DFT results

1. Zn17TiZr (space group R3m): r2SCAN meta-GGA D(EF) 0.30 per eV per atom
2. ZnNi6P3 (space group Cmc2_1): r2SCAN meta-GGA D(EF) 0.36 per eV per atom
3. IrZrY (space group P-62m): r2SCAN meta-GGA D(EF) 0.91 per eV per atom
4. In5Mg7 (space group C2/m): r2SCAN meta-GGA D(EF) 0.38 per eV per atom
5. TiTa2NbC4 (space group P2/m): r2SCAN meta-GGA D(EF) 0.32 per eV per atom
6. PtCo5 (space group P-62m): r2SCAN meta-GGA D(EF) 0.81 per eV per atom
7. Co2La8Ca (space group C2/m): r2SCAN meta-GGA D(EF) 0.94 per eV per atom
8. Al2Ru3La5 (space group I2_13): r2SCAN meta-GGA D(EF) 0.64 per eV per atom
9. YTi2Rh3 (space group P4/mmm): r2SCAN meta-GGA D(EF) 0.62 per eV per atom
10. MnPd3 (space group Fm-3m): r2SCAN meta-GGA D(EF) 0.29 per eV per atom
11. Ni2Sc5 (space group Ibam): r2SCAN meta-GGA D(EF) 0.89 per eV per atom
12. Ag3Cs4F10 (space group I4/mmm): r2SCAN meta-GGA D(EF) 0.23 per eV per atom